Computed values

| formula | symmetry | system | theory | result |
|---|---|---|---|---|
| La6Zn4AlSi | I4/mmm | - | HISS | density of states within about 0.4 eV of the Fermi level 0.659 states/eV per atom |
| CaCd2GaAl | #5 | - | rVV10 | density of states within about 0.4 eV of the Fermi level 0.343 states/eV per atom |
| W3MoGeSi7 | #99 | - | rVV10 | density of states within about 0.4 eV of the Fermi level 0.154 states/eV per atom |
| BaNbB4 | #65 | - | optB88-vdW | density of states within about 0.4 eV of the Fermi level 0.263 states/eV per atom |
| Ta2NiAl3 | #194 | under an applied pressure of 20 GPa | LDA (VWN) | density of states within about 0.4 eV of the Fermi level 0.407 states/eV per atom |
| Zr2CP | #123 | - | r2SCAN | density of states within about 0.4 eV of the Fermi level 0.304 states/eV per atom; shear modulus (Hill average) 120.4 GPa; Young's modulus (Hill average) 293.4 GPa; highest zone-centre vibration of the computed cell 436.5 cm⁻¹; energy of mixing from ZrC and ZrP in the Fm-3m structure 255.9 meV/atom; Poisson's ratio (Hill average) 0.218 |
| MoPt5 | #10 | - | PBEsol | density of states within about 0.4 eV of the Fermi level 1.046 states/eV per atom; highest zone-centre vibration of the computed cell 199.3 cm⁻¹ |
| Mg6Hf2ZrIn3 | #12 | under an applied pressure of 6 GPa | r2SCAN | density of states within about 0.4 eV of the Fermi level 0.392 states/eV per atom |
| TaMoSi4C6 | P3m1 | - | r2SCAN | density of states within about 0.4 eV of the Fermi level 0.293 states/eV per atom |
| W2V2Ge3Si5 | #99 | - | HSEsol | density of states within about 0.4 eV of the Fermi level 0.253 states/eV per atom |
| Ti2Nb2SeS | #74 | - | rVV10 | density of states within about 0.4 eV of the Fermi level 0.670 states/eV per atom; shear modulus (Hill average) 42.50 GPa; Young's modulus (Hill average) 105.5 GPa; highest zone-centre vibration of the computed cell 312.0 cm⁻¹; energy of mixing from TiNbSe and TiNbS in the P4/nmm structure 3.899 meV/atom; Poisson's ratio (Hill average) 0.242 |
| BaCuO2 | #65 | - | MS-B86bl | density of states within about 0.4 eV of the Fermi level 0.195 states/eV per atom |
| Mg2NiAl3 | #194 | - | HSE06 | density of states within about 0.4 eV of the Fermi level 0.264 states/eV per atom |
| Rh3Pd2PtO6 | #12 | - | r2SCAN+rVV10 | density of states within about 0.4 eV of the Fermi level 0.181 states/eV per atom |
| Sc4HfTiIr6 | C2/m | +0.5% biaxial strain in the (100) plane | r2SCAN | density of states within about 0.4 eV of the Fermi level 0.433 states/eV per atom; energy relative to the unstrained cell 0.772 meV/atom; mean in-plane stress, positive in tension 1.628 GPa |
| beta-CoAl | - | - | MS-B86bl | density of states within about 0.4 eV of the Fermi level 0.460 states/eV per atom |
| Zn2YSi2 | P4/mmm | - | AM05 | density of states within about 0.4 eV of the Fermi level 0.334 states/eV per atom |
| Ca3Ga6BiSb2 | C2/m | - | TM | density of states within about 0.4 eV of the Fermi level 0.415 states/eV per atom |
| PtCuNi2 | #123 | - | WC | density of states within about 0.4 eV of the Fermi level 1.441 states/eV per atom; spin polarisation near the Fermi level -25.47 %; largest spin moment on one atom 0.450 μB |
| Sr3La3AlGa2Si3 | C2 | - | HSEsol | density of states within about 0.4 eV of the Fermi level 0.412 states/eV per atom |
| Ti2NbAl9 | #69 | - | rev-vdW-DF2 | density of states within about 0.4 eV of the Fermi level 0.366 states/eV per atom; energy of mixing from TiAl3 and NbAl3 in the I4/mmm structure -0.877 meV/atom |
| Cu3SbTe2S2 | #35 | - | r2SCAN+D4 | density of states within about 0.4 eV of the Fermi level 0.437 states/eV per atom; energy of mixing from Cu3SbS4 and Cu3SbTe4 in the P-43m structure 45.42 meV/atom |
| Sc2Pd2Zn | C2/m | - | SOGGA | density of states within about 0.4 eV of the Fermi level 0.684 states/eV per atom |
| NbV3Ni8 | #71 | +1% biaxial strain in (001), no Poisson relaxation | PBEsol | density of states within about 0.4 eV of the Fermi level 0.782 states/eV per atom; energy relative to the unstrained cell 3.976 meV/atom; mean in-plane stress, positive in tension 5.288 GPa |